Simulation summary

Calculations on β-HfNI with r2SCAN+rVV10 yield an electrons per atom (filled shells, Hf 5d) of 2.1, a band centre from the valence band top (filled shells, Hf 5d) of -3.83 eV, an electrons per atom (filled shells, N 2p) of 4.1, a band centre from the valence band top (filled shells, N 2p) of -3.55 eV, an electrons per atom (filled shells, I 5p) of 5.2 and a band centre from the valence band top (filled shells, I 5p) of -2.69 eV.

With DFT-r2SCAN, we obtain for Sn2Ni4Y (space group I4/mcm, No. 140) an electrons per atom (filled shells, Sn 5p) of 3.1 and a band centre from the Fermi level (filled shells, Sn 5p) of -3.72 eV.

Calculations on CaMnSb2 (space group P4/nmm) with r2SCAN+rVV10 yield an electrons per atom (filled shells, Mn 3d) of 5.5, a band centre from the Fermi level (filled shells, Mn 3d) of -3.69 eV, an electrons per atom (filled shells, Sb 5s) of 1.8, a band centre from the Fermi level (filled shells, Sb 5s) of -9.40 eV, an electrons per atom (filled shells, Sb 5p) of 4.1 and a band centre from the Fermi level (filled shells, Sb 5p) of -2.76 eV.

With r2SCAN+U, we obtain for NiEr2BaO5 (space group Immm, No. 71) an electrons per atom (filled shells, Ba 5p) of 5.9, a band centre from the valence band top (filled shells, Ba 5p) of -11.85 eV, an electrons per atom (filled shells, Er 5d) of 1.3, a band centre from the valence band top (filled shells, Er 5d) of -3.20 eV, an electrons per atom (filled shells, Ni 3d) of 8.2 and a band centre from the valence band top (filled shells, Ni 3d) of -2.94 eV.

With r2SCAN+rVV10, we obtain for matlockite-type BaIF an electrons per atom (filled shells, Ba 5p) of 6.0, a band centre from the valence band top (filled shells, Ba 5p) of -11.32 eV, an electrons per atom (filled shells, I 5p) of 5.7, a band centre from the valence band top (filled shells, I 5p) of -0.92 eV, an electrons per atom (filled shells, F 2p) of 5.8 and a band centre from the valence band top (filled shells, F 2p) of -3.60 eV.

Calculations on V5Ti3O16 (space group Cm, No. 8) with r2SCAN+U yield an electrons per atom (filled shells, Ti 3d) of 1.9, a band centre from the valence band top (filled shells, Ti 3d) of -4.60 eV, an electrons per atom (filled shells, V 3d) of 2.9, a band centre from the valence band top (filled shells, V 3d) of -3.65 eV, an electrons per atom (filled shells, O 2p) of 4.8 and a band centre from the valence band top (filled shells, O 2p) of -3.87 eV.

Calculations on Cu2Pd8Ti (space group C2/m, No. 12) with DFT-r2SCAN yield an electrons per atom (filled shells, Ti 3d) of 2.6, a band centre from the Fermi level (filled shells, Ti 3d) of -2.71 eV, an electrons per atom (filled shells, Pd 4d) of 9.3, a band centre from the Fermi level (filled shells, Pd 4d) of -2.80 eV, an electrons per atom (filled shells, Cu 3d) of 9.8 and a band centre from the Fermi level (filled shells, Cu 3d) of -2.15 eV.

With DFT-r2SCAN, we obtain for BiOF (space group Pbcm, No. 57) an electrons per atom (filled shells, Bi 6s) of 1.8, a band centre from the valence band top (filled shells, Bi 6s) of -7.79 eV, an electrons per atom (filled shells, Bi 6p) of 1.2, a band centre from the valence band top (filled shells, Bi 6p) of -3.39 eV, an electrons per atom (filled shells, O 2p) of 5.0 and a band centre from the valence band top (filled shells, O 2p) of -2.41 eV.

With r2SCAN+rVV10, we obtain for Tl2TeCl6 (space group Fm-3m, No. 225) an electrons per atom (filled shells, Tl 6s) of 2.0, a band centre from the valence band top (filled shells, Tl 6s) of -3.62 eV, an electrons per atom (filled shells, Tl 6p) of 0.7, an electrons per atom (filled shells, Te 5s) of 2.0, a band centre from the valence band top (filled shells, Te 5s) of -10.50 eV and an electrons per atom (filled shells, Te 5p) of 2.6.

Calculations on K2Pd3Se4 (space group Fddd) with r2SCAN+rVV10 yield an electrons per atom (filled shells, K 3p) of 6.0, a band centre from the valence band top (filled shells, K 3p) of -14.29 eV, an electrons per atom (filled shells, Pd 4d) of 9.0, a band centre from the valence band top (filled shells, Pd 4d) of -2.69 eV, an electrons per atom (filled shells, Se 4p) of 4.6 and a band centre from the valence band top (filled shells, Se 4p) of -2.97 eV.

Calculations on SnScY (space group P4/nmm, No. 129) with DFT-r2SCAN yield an electrons per atom (filled shells, Y 4d) of 2.0, a band centre from the Fermi level (filled shells, Y 4d) of -1.57 eV, an electrons per atom (filled shells, Sc 3d) of 1.8, a band centre from the Fermi level (filled shells, Sc 3d) of -1.19 eV, an electrons per atom (filled shells, Sn 5s) of 1.4 and a band centre from the Fermi level (filled shells, Sn 5s) of -7.53 eV.

Calculations on Ni3V3Nb6C2 (space group Imm2, No. 44) with DFT-r2SCAN yield an electrons per atom (filled shells, C 2p) of 3.2 and a band centre from the Fermi level (filled shells, C 2p) of -4.17 eV.

Calculations on GaTa2B (space group P63/mmc, No. 194) with DFT-r2SCAN yield an electrons per atom (filled shells, Ta 5d) of 3.9, a band centre from the Fermi level (filled shells, Ta 5d) of -2.85 eV, an electrons per atom (filled shells, Ga 4s) of 1.2, a band centre from the Fermi level (filled shells, Ga 4s) of -6.34 eV, an electrons per atom (filled shells, Ga 4p) of 2.2 and a band centre from the Fermi level (filled shells, Ga 4p) of -2.93 eV.

With DFT-r2SCAN, we obtain for RuNiMg4La2 (space group Amm2, No. 38) an electrons per atom (filled shells, Ru 4d) of 7.8 and a band centre from the Fermi level (filled shells, Ru 4d) of -1.67 eV.

Calculations on Ga4AgCu3La2 (space group P-4m2, No. 115) with DFT-r2SCAN yield an electrons per atom (filled shells, La 5d) of 2.2, a band centre from the Fermi level (filled shells, La 5d) of -2.23 eV, an electrons per atom (filled shells, La 4f) of 0.1, a band centre from the Fermi level (filled shells, La 4f) of -1.65 eV, an electrons per atom (filled shells, Cu 3d) of 9.7 and a band centre from the Fermi level (filled shells, Cu 3d) of -3.18 eV.

With r2SCAN+rVV10, we obtain for C18H8B2N4O4 (space group P-1, No. 2) an electrons per atom (filled shells, O 2p) of 4.5, a band centre from the valence band top (filled shells, O 2p) of -5.28 eV, an electrons per atom (filled shells, N 2p) of 3.4 and a band centre from the valence band top (filled shells, N 2p) of -4.22 eV.

Calculations on V3Mn4Fe (space group P4/mmm) with DFT-r2SCAN yield an electrons per atom (filled shells, V 3d) of 3.9, a band centre from the Fermi level (filled shells, V 3d) of -1.88 eV, an electrons per atom (filled shells, Mn 3d) of 5.8, a band centre from the Fermi level (filled shells, Mn 3d) of -2.24 eV, an electrons per atom (filled shells, Fe 3d) of 6.7 and a band centre from the Fermi level (filled shells, Fe 3d) of -2.61 eV.

Calculations on Sn2Ga2Au2Pt (space group C2/m, No. 12) with DFT-r2SCAN yield an electrons per atom (filled shells, Pt 5d) of 9.0, a band centre from the Fermi level (filled shells, Pt 5d) of -3.85 eV, an electrons per atom (filled shells, Au 5d) of 9.6, a band centre from the Fermi level (filled shells, Au 5d) of -5.14 eV, an electrons per atom (filled shells, Ga 4s) of 1.3 and a band centre from the Fermi level (filled shells, Ga 4s) of -6.30 eV.

With DFT-r2SCAN, we obtain for Pt2RhYGe2 (space group P-3m1, No. 164) an electrons per atom (filled shells, Y 4d) of 2.0, a band centre from the Fermi level (filled shells, Y 4d) of -2.83 eV, an electrons per atom (filled shells, Rh 4d) of 8.4, a band centre from the Fermi level (filled shells, Rh 4d) of -2.42 eV, an electrons per atom (filled shells, Pt 5d) of 8.9 and a band centre from the Fermi level (filled shells, Pt 5d) of -4.15 eV.

With DFT-r2SCAN, we obtain for D022 HfAl3 (space group I4/mmm) an electrons per atom (filled shells, Hf 5d) of 3.5, a band centre from the Fermi level (filled shells, Hf 5d) of -2.05 eV, an electrons per atom (filled shells, Al 3p) of 2.1 and a band centre from the Fermi level (filled shells, Al 3p) of -3.40 eV.

With r2SCAN+U, we obtain for LaMn2AmO6 (space group Pmc21) an electrons per atom (filled shells, La 5d) of 1.2, a band centre from the valence band top (filled shells, La 5d) of -4.18 eV, an electrons per atom (filled shells, La 4f) of 0.2, a band centre from the valence band top (filled shells, La 4f) of -3.18 eV, an electrons per atom (filled shells, Mn 3d) of 4.9 and a band centre from the valence band top (filled shells, Mn 3d) of -4.21 eV.

With DFT-r2SCAN, we obtain for Am8Sb3O8 (space group C2/m, No. 12) an electrons per atom (filled shells, Sb 5p) of 3.4, a band centre from the Fermi level (filled shells, Sb 5p) of -1.78 eV, an electrons per atom (filled shells, O 2p) of 4.7 and a band centre from the Fermi level (filled shells, O 2p) of -4.56 eV.

Calculations on InKH (space group R-3m, No. 166) with r2SCAN+rVV10 yield an electrons per atom (filled shells, K 3p) of 6.0, a band centre from the Fermi level (filled shells, K 3p) of -15.67 eV, an electrons per atom (filled shells, In 5s) of 1.2, a band centre from the Fermi level (filled shells, In 5s) of -5.89 eV, an electrons per atom (filled shells, In 5p) of 2.3 and a band centre from the Fermi level (filled shells, In 5p) of -2.64 eV.

Calculations on Mn2IrS6 (space group P-1) with r2SCAN+rVV10 yield an electrons per atom (filled shells, Mn 3d) of 5.3, a band centre from the valence band top (filled shells, Mn 3d) of -3.61 eV, an electrons per atom (filled shells, Ir 5d) of 7.3, a band centre from the valence band top (filled shells, Ir 5d) of -3.76 eV, an electrons per atom (filled shells, S 3p) of 4.5 and a band centre from the valence band top (filled shells, S 3p) of -3.53 eV.